| Crystal | System | Method | Remark | Result |
|---|---|---|---|---|
| wet-chemical Si-Si bond oxidation by aqueous peracetic acid in a SiH$_2$(OH)-SiH$_3$ cluster representing silicon | reactants plus 3 explicit H2O, etchant conc. 1 M, multistep oxidative route | PBE0-D3(BJ)/SMD//B3LYP-D4 | this method missed its lab check; in ωB97M-V/SMD it lies below a neighboring minimum, so is no barrier from that side | free energy of TS1 with respect to the isolated reactants at 25 °C (Si–O formation with 2 H transfers) 60.8 kJ mol⁻¹ |
| Ge–Si bond cleavage in GeH(GeH$_3$)$_2$-SiH$_3$ (a cluster model of SiGe) by F⁻ in aqueous solution | 3 more waters included explicitly, 1 mol dm⁻³ etchant, proceeds directly with no adduct | LC-ωPBE-D3(BJ)/SMD//B3LYP-D4 | this method missed its lab check; no saddle was found, so a constrained structure stands in for it | ΔG(TS1) vs. separated reactants (Ge-F forms, Ge-Si breaks, 25 °C) 191.4 kJ mol⁻¹; Gibbs free energy of TS2 (Ge–O bond formation) relative to the separated reactants at 25 °C 192.6 kJ mol⁻¹ |
| Sn–O bond cleavage in Sn(OH)$_3$-OSn(OH)$_3$ (a cluster model of SnO$_2$) by F⁻ in aqueous solution | no further explicit waters, etchant at 1 mol/L, a path on which the metal first binds the new group | LC-ωPBE-D3(BJ)/SMD//B3LYP-D4 | this method missed its lab check; in ωB97M-V/SMD it lies below a neighboring minimum, so is no barrier from that side; includes the metal's uptake of water; the metal may hold too few waters; with so few waters the separated reactants lie too high, so the etchant seems too reactive; forms with a further bridge, which can be much lower, were left out | ΔG‡(TS1) vs. separated reactants (Sn–F formation, 25 °C) -44.7 kJ mol⁻¹ |
| aqueous cleavage of the Si-N bond of SiF3-NHSiH3 (a cluster model of silicon nitride) by water (helped by acetic acid) | associative pathway, 3 additional explicit waters, etchant concentration 1 mol/L | PBE0-D3(BJ)/SMD//B3LYP-D4 | this method missed its lab check; no saddle was found, so a constrained structure stands in for it | ΔG‡(TS1) vs. separated reactants (Si–O formation, 25 °C) 27.6 kJ mol⁻¹; Gibbs free energy change at 25 °C on going from the separated reactants to transition state 4 (breaking of the Si-N bond) -1.5 kJ mol⁻¹ |
| HF attack on an In(OH)$_2$(H$_2$O)-AsH$_2$ cluster representing InAs with In–As bond rupture in aqueous medium | with 3 extra explicit water molecules and 1 M etchant, route where the new group first attaches to the metal | DLPNO-CCSD(T)/CBS//B3LYP-D4 plus ωB97M-V/SMD solvation | this method missed its lab check; no saddle was found, so a constrained structure stands in for it; includes the metal's uptake of water; the metal may hold too few waters | ΔG‡(TS1) vs. separated reactants (In–F formation, 25 °C) 21.9 kJ mol⁻¹ |
| the aqueous cleavage of the Ge-Si bond of GeHF2-SiH3 (a cluster model of SiGe) by HF2⁻ | 3 further explicit waters, etchant at 1 mol/L, associative path | ωB97M-V/C-PCM//B3LYP-D4 | this method missed its lab check; no saddle was found, so a constrained structure stands in for it | activation free energy ΔG‡ from the isolated reactants to TS1 at 25 °C (H transfer with formation of the Ge-F bond) 33.4 kJ mol⁻¹ |
| the aqueous cleavage of the Si-O bond of Si(OSiH3)2(OH)-OSiH3 (a cluster model of SiO2) by acetic acid | 3 further explicit waters, etchant at 1 mol/L, associative path | LC-ωPBE-D3(BJ)/SMD//B3LYP-D4 | this method missed its lab check; in ωB97M-V/SMD it lies below a neighboring minimum, so is no barrier from that side | free energy of TS1 with respect to the isolated reactants at 25 °C (Si–O formation with 2 H transfers) 71.5 kJ mol⁻¹; Gibbs free energy of the second transition state (H transfer) relative to the separated reactants at 25 °C 68.8 kJ mol⁻¹ |
| cleavage of the Si–Ge bond by aqueous OH⁻ in the SiH(GeH$_3$)F-GeH$_3$ cluster model of SiGe | associative pathway, 3 additional explicit waters, etchant concentration 1 mol/L | ωB97M-V/SMD//B3LYP-D4 | this method missed its lab check; in ωB97M-V/SMD it lies below a neighboring minimum, so is no barrier from that side | free energy of TS1 with respect to the isolated reactants at 25 °C (Si–O formation with 2 H transfers) 32.5 kJ mol⁻¹ |
| Si-F bond breaking in SiH$_3$-F (etch species: OH⁻, solvent: water) | associative pathway, 3 additional explicit waters, etchant concentration 1 mol/L | r2SCAN-D4/SMD//B3LYP-D4 | this method missed its lab check; no saddle was found, so a constrained structure stands in for it; in ωB97M-V/SMD it lies below a neighboring minimum, so is no barrier from that side | activation free energy ΔG‡ from the isolated reactants to TS1 at 25 °C (H transfer with formation of the Si-O bond) 28.7 kJ mol⁻¹ |
| the aqueous cleavage of the Si-O bond of SiH(OH)2-OSiH3 (a cluster model of hydrogen silsesquioxane) by water (helped by H3PO4) | 3 further explicit waters, etchant at 1 mol/L, associative path | ωB97M-V/C-PCM//B3LYP-D4 | this method missed its lab check; in ωB97M-V/SMD it lies below a neighboring minimum, so is no barrier from that side | ΔG‡(TS1) vs. separated reactants (Si–O formation, 25 °C) 57.9 kJ mol⁻¹; Gibbs free energy of the second transition state (H transfer) relative to the separated reactants at 25 °C 83.8 kJ mol⁻¹; relative Gibbs energy of TS3 (Si-O scission and H transfer, 25 °C, separated reactants = 0) 83.0 kJ mol⁻¹ |
| aqueous oxidation of the Si-H bond of Si(OSiH3)3-H (a cluster model of silicon's native oxide) by H2O2 | reactants plus 3 explicit H2O, etchant conc. 1 M, multistep oxidative route | ωB97M-V/SMD//B3LYP-D4 | this method missed its lab check; in ωB97M-V/SMD it lies below a neighboring minimum, so is no barrier from that side | free energy of TS1 with respect to the isolated reactants at 25 °C (Si–O formation with 2 H transfers) 81.5 kJ mol⁻¹ |
| oxidation of the SiGe model compound Ge(SiH$_3$)F$_2$–H at the Ge–H bond with HO$_2$⁻ in aqueous solution | reactants plus 3 explicit H2O, etchant conc. 1 M, multistep oxidative route | LC-ωPBE-D3(BJ)/SMD//B3LYP-D4 | this method missed its lab check; no saddle was found, so a constrained structure stands in for it | ΔG‡(TS1) vs. separated reactants (Ge–O formation, 25 °C) 15.5 kJ mol⁻¹ |
| aqueous-phase Ge–H bond breaking by the OH⁻ ion in GeH(GeH$_3$)$_2$-H (a molecular model of germanium) | no further explicit waters, etchant at 1 mol/L, direct path with no adduct | DLPNO-CCSD(T)/CBS//B3LYP-D4 plus ωB97M-V/SMD solvation | this method missed its lab check; no saddle was found, so a constrained structure stands in for it; with so few waters the separated reactants lie too high, so the etchant seems too reactive | ΔG(TS1) vs. separated reactants (Ge-O forms, Ge-H breaks, 25 °C) 89.6 kJ mol⁻¹ |
| NH$_3$-induced splitting of the Si–N bond in a water-solvated silicon nitride cluster (Si(NH$_2$)$_2$F-NHSiH$_3$) | associative pathway, 3 additional explicit waters, etchant concentration 1 mol/L | LC-ωPBE-D3(BJ)/SMD//B3LYP-D4 | this method missed its lab check; the vibrations don't confirm a saddle | activation free energy ΔG‡ from the isolated reactants to TS1 at 25 °C (H transfer with formation of the Si-O bond) 48.9 kJ mol⁻¹ |
| Si–Br bond cleavage by F⁻ in Si(SiH$_3$)$_3$–Br (a cluster model of halogen-etched silicon) in aqueous solution | associative pathway, 3 additional explicit waters, etchant concentration 1 mol/L | LC-ωPBE-D3(BJ)/SMD//B3LYP-D4 | this method missed its lab check; no saddle was found, so a constrained structure stands in for it; in ωB97M-V/SMD it lies below a neighboring minimum, so is no barrier from that side | ΔG‡(TS1) vs. separated reactants (Si–F formation, 25 °C) 38.6 kJ mol⁻¹ |
| the aqueous cleavage of the Si-N bond of Si(NH2)3-NHSiH3 (a cluster model of silicon nitride) by HF with H3PO4 | 3 further explicit waters, etchant at 1 mol/L, its parts already together, associative path | r2SCAN-D4/SMD//B3LYP-D4 | this method missed its lab check; the vibrations don't confirm a saddle | ΔG‡(TS1) vs. separated reactants (Si–F formation, 25 °C) -1.4 kJ mol⁻¹ |
| aqueous-phase hydrolysis of the Si-C linkage by H$_3$O⁺ in the SiF$_3$-CH$_3$ cluster representing a low-κ organosilicate dielectric | associative pathway, 2 additional explicit waters, etchant concentration 1 mol/L | r2SCAN-D4/SMD//B3LYP-D4 | this method missed its lab check; in ωB97M-V/SMD it lies below a neighboring minimum, so is no barrier from that side; probably too high, as the hydronium must stay beside the bond | ΔG‡(TS1) vs. separated reactants (Si–O formation, 25 °C) 61.1 kJ mol⁻¹ |
| the aqueous cleavage of the Si-H bond of Si(GeH3)F2-H (a cluster model of SiGe) by HF | 3 further explicit waters, etchant at 1 mol/L, associative path | LC-ωPBE-D3(BJ)/SMD//B3LYP-D4 | this method missed its lab check; in ωB97M-V/SMD it lies below a neighboring minimum, so is no barrier from that side | activation free energy ΔG‡ from the isolated reactants to TS1 at 25 °C (H transfer with formation of the Si-F bond) 26.2 kJ mol⁻¹ |
| Si–Br bond rupture in liquid water by H2O attack on Si(SiH$_3$)$_3$–Br (a model cluster for halogen-etched Si) | associative pathway in pure water, 3 extra explicit H2O | ωB97M-V/C-PCM//B3LYP-D4 | this method missed its lab check; no saddle was found, so a constrained structure stands in for it | ΔG‡(TS1) vs. separated reactants (Si–O formation, 25 °C) 27.6 kJ mol⁻¹ |
| SiH(OH)$_2$-NHSiH$_3$ + H$_3$O⁺ acid hydrolysis reaction in water (Si–N cleavage, silicon nitride cluster model) | associative pathway, 3 additional explicit waters, etchant concentration 1 mol/L | ωB97M-V/C-PCM//B3LYP-D4 | this method missed its lab check; the vibrations don't confirm a saddle | ΔG‡(TS1) vs. separated reactants (Si–O formation, 25 °C) 30.9 kJ mol⁻¹ |
| Si-N bond-breaking reaction in wet etching of silicon nitride by aqueous H$_3$PO$_4$ plus H$_3$O⁺ (cluster model Si(NH$_2$)$_2$F-NHSiH$_3$) | 1 M pre-complexed etchant, +3 explicit H2O, associative route | PBE0-D3(BJ)/SMD//B3LYP-D4 | this method missed its lab check; in ωB97M-V/SMD it lies below a neighboring minimum, so is no barrier from that side | ΔG‡(TS1) vs. separated reactants (Si–O formation, 25 °C) -16.8 kJ mol⁻¹; ΔG‡ of TS5 measured from the separated reactants (H-transfer step, 25 °C) -125.3 kJ mol⁻¹ |
| Si–Ge hydrolysis (cluster: SiH$_2$(OH)-Ge(SiH$_3$)$_3$, model for: SiGe, reagent and solvent: water) | associative pathway in pure water, 3 extra explicit H2O | PBE0-D3(BJ)/SMD//B3LYP-D4 | this method missed its lab check; the vibrations don't confirm a saddle | ΔG‡(TS1) vs. separated reactants (Si–O formation, 25 °C) 50.0 kJ mol⁻¹ |
| Si–Si bond cleavage in the SiGe cluster model SiH$_2$(OH)-Si(SiH$_3$)$_2$GeH$_3$ by HF$_2$⁻ in aqueous solution | associative pathway, 3 additional explicit waters, etchant concentration 1 mol/L | ωB97M-V/SMD//B3LYP-D4 | this method missed its lab check; no saddle was found, so a constrained structure stands in for it | free energy of TS1 with respect to the isolated reactants at 25 °C (Si–O formation with 2 H transfers) 74.7 kJ mol⁻¹ |
| Si-H bond breaking in SiF$_3$-H (etch species: OH⁻, solvent: water) | associative pathway, 3 additional explicit waters, etchant concentration 1 mol/L | LC-ωPBE-D3(BJ)/SMD//B3LYP-D4 | this method missed its lab check; no saddle was found, so a constrained structure stands in for it | activation free energy ΔG‡ from the isolated reactants to TS1 at 25 °C (H transfer with formation of the Si-O bond) 35.1 kJ mol⁻¹ |
| aqueous oxidation of the Si-Si bond of SiH2(OH)-SiH2PH2 (a cluster model of phosphorus-doped silicon) by H2O2 | reactants plus 3 explicit H2O, etchant conc. 1 M, multistep oxidative route | ωB97M-V/C-PCM//B3LYP-D4 | this method missed its lab check; in ωB97M-V/SMD it lies below a neighboring minimum, so is no barrier from that side | activation free energy ΔG‡ from the isolated reactants to TS1 at 25 °C (H transfer with formation of the Si-O bond) 76.1 kJ mol⁻¹ |
| acid-assisted hydrolytic rupture of the Si–F bond in SiH(SiH$_3$)$_2$–F (a cluster mimicking halogen-etched silicon) by the H$_3$O⁺ ion in aqueous media | associative pathway, 3 additional explicit waters, etchant concentration 1 mol/L | DLPNO-CCSD(T)/CBS//B3LYP-D4 plus ωB97M-V/SMD solvation | this method missed its lab check; no saddle was found, so a constrained structure stands in for it; probably too high, as the hydronium must stay beside the bond | ΔG‡(TS1) vs. separated reactants (Si–O formation, 25 °C) 76.4 kJ mol⁻¹ |
| acetic acid-assisted cleavage of the Si-Si bond in the Si model cluster SiH$_2$(SiH$_3$)-SiH$_3$ by HF in water | 1 M pre-complexed etchant, +3 explicit H2O, associative route | LC-ωPBE-D3(BJ)/SMD//B3LYP-D4 | this method missed its lab check; in ωB97M-V/SMD it lies below a neighboring minimum, so is no barrier from that side | free energy of TS1 with respect to the isolated reactants at 25 °C (Si–F formation with 3 H transfers) 82.3 kJ mol⁻¹ |
| Ge-Ge bond cleavage by F⁻ in the germanium cluster model GeH(GeH$_3$)F-GeH$_3$ in water | associative pathway, 3 additional explicit waters, etchant concentration 1 mol/L | LC-ωPBE-D3(BJ)/SMD//B3LYP-D4 | this method missed its lab check; no saddle was found, so a constrained structure stands in for it; in ωB97M-V/SMD it lies below a neighboring minimum, so is no barrier from that side | ΔG‡(TS1) vs. separated reactants (Ge–F formation, 25 °C) 33.5 kJ mol⁻¹ |
| aqueous HF + H$_3$O⁺ etch step on SiN_x (cage cluster Si$_4$(NH)$_6$, Si-N bond broken at corner SiH-NH, other corners H-passivated) | 1 M pre-complexed etchant, +3 explicit H2O, associative route | PBE0-D3(BJ)/SMD//B3LYP-D4 | this method missed its lab check; in ωB97M-V/SMD it lies below a neighboring minimum, so is no barrier from that side | free energy of TS1 with respect to the isolated reactants at 25 °C (Si–F formation with 3 H transfers) -27.3 kJ mol⁻¹; G(TS2) − G(separated reactants) for the Si–N bond-breaking step at 25 °C -86.9 kJ mol⁻¹ |
| Si-O bond-breaking step in the acid hydrolysis of borosilicate glass by aqueous H$_3$O⁺ (cluster model SiF$_3$-OB(OH)$_2$) | associative pathway, 3 additional explicit waters, etchant concentration 1 mol/L | r2SCAN-D4/SMD//B3LYP-D4 | this method missed its lab check; no saddle was found, so a constrained structure stands in for it; probably too high, as the hydronium must stay beside the bond | ΔG‡(TS1) vs. separated reactants (Si–O formation, 25 °C) 42.9 kJ mol⁻¹ |
| the aqueous cleavage of the Si-H bond of Si(SiH3)2(OH)-H (a cluster model of silicon) by HF | 3 further explicit waters, etchant at 1 mol/L, associative path | LC-ωPBE-D3(BJ)/SMD//B3LYP-D4 | this method missed its lab check; in ωB97M-V/SMD it lies below a neighboring minimum, so is no barrier from that side | free energy of TS1 with respect to the isolated reactants at 25 °C (Si–F formation with 2 H transfers) 57.5 kJ mol⁻¹ |
| oxidative attack of HO$_2$⁻ on the Si–Si bond of the SiF$_3$–Si(SiH$_3$)$_3$ cluster model of Si in water | reactants plus 3 explicit H2O, etchant conc. 1 M, multistep oxidative route | PBE0-D3(BJ)/SMD//B3LYP-D4 | this method missed its lab check; no saddle was found, so a constrained structure stands in for it | ΔG‡(TS1) vs. separated reactants (Si–O formation, 25 °C) 25.9 kJ mol⁻¹ |